| crystal | symmetry | system | functional | remark | result |
|---|---|---|---|---|---|
| Pt₇Ag₆ | R-3m | neutral silver monovacancy (V_Ag) (16-fold site), 52-atom cell | r2SCAN | - | average nearest-neighbor outward relaxation at the defect site -0.043 Å; maximum atomic displacement in the host lattice 0.391 Å |
| Ba₂CaS₃(100) slab | Immm | 8.6 Å film | HSE06 | - | average nearest-neighbor distance ⟨dNN⟩ 2.853 Å; extent of the slab's atomic coordinates along the surface normal 6.557 Å; minimum interatomic distance 2.670 Å |
| Co₂PdNi₂(10-11) slab | R-3m | 4.4 Å film | r²SCAN+rVV10 | - | electronic DOS in a window of about ±0.2 eV centered on the Fermi energy 0.769 states/eV per atom; electron spin polarization in an energy window around EF -61.27 %; maximum site-projected spin moment 2.099 μ_B |
| NiAs-type NbS | P63/mmc | - | SG4 | doubtful: it includes the strain energy of another functional's geometry | enthalpy of formation -1.09 eV per atom |
| L12 CrPt₃ | - | niobium dopant on a chromium site (Nb_Cr), 1 in 8 | HSE06 | doubtful: the run may have ended in a false, metastable or unconverged electronic or spin state | electronic DOS in a window of about ±0.4 eV centered on the Fermi energy 0.725 states/eV per atom; electron spin polarization in an energy window around EF 28.70 %; net spin magnetic moment per cell 25.16 μ_B; maximum site-projected spin moment 3.693 μ_B |
| CaPt₂AuO₆ | C2/m | nitrogen dopant on an oxygen site (N_O) (3-fold site), 1 in 18 | r2SCAN | - | electronic DOS in a window of about ±0.4 eV centered on the Fermi energy 0.209 states/eV per atom |
| Ba8Sb5Te | I-4 | neutral Ba vacancy (site 2 of 2), 28-atom cell | r2SCAN | - | electronic DOS in a window of about ±0.4 eV centered on the Fermi energy 0.827 states/eV per atom |
| BaI4 | P-1 | - | HSE06 | - | computed smallest valence-to-conduction band gap at the same k-point 2.386 eV |